Simulation summary

Within rev-vdW-DF2, HCOO adsorbed on Mo(110) precovered with 2.3 acac per nm² (1.75 nm² cell, acac: acetylacetonate) (remark: this method missed its lab check on clean surfaces; the layer has a lower arrangement that the search missed) is found to have a formation energy (against H2O(g), CH4(g) and H2(g)) of 0.31 eV. Within r2SCAN+rVV10//rev-vdW-DF2, Al(CH3)2 adsorbed on Al-terminated γ-TiAl(110) precovered with 4.4 N(CH3)2 per nm² (cell cross-section 1.37 nm^2) (remark: the same calculation in rev-vdW-DF2 missed its lab check on clean surfaces; the layer rearranges into a higher form than its reference, and a lower one may exist; the slab's lower magnetic state isn't used) is found to have a formation energy (against Al(s), CH4(g) and H2(g)) of 0.75 eV. atomic O on Rh (211) pre-dosed with MeCp at 1.7 nm⁻² (cell cross-section 1.78 nm^2) was studied in optB88-vdW//rev-vdW-DF2 (remark: the same calculation in rev-vdW-DF2 missed its lab check on clean surfaces; the layer has a lower arrangement that the search missed), where its formation energy (against H2O(g) and H2(g)) equals 0.01 eV. CH2NH2 on Si-terminated Mo5Si3(110) was studied in rev-vdW-DF2 (remark: this method missed its lab check), where its formation energy (against CH4(g), NH3(g) and H2(g)) equals 0.29 eV.